Computed values

* Ge4Pt4STe3 (space group R3, no. 146): r2SCAN+SOC mixing energy relative to PtGeTe and PtGeS in the P213 structure 46.44 meV per atom
* Pt2Ge2TeS (space group P21): AM05 (remark: doubtful: it includes the strain energy of another functional's geometry) mixing energy relative to PtGeTe and PtGeS in the P213 structure 65.84 meV per atom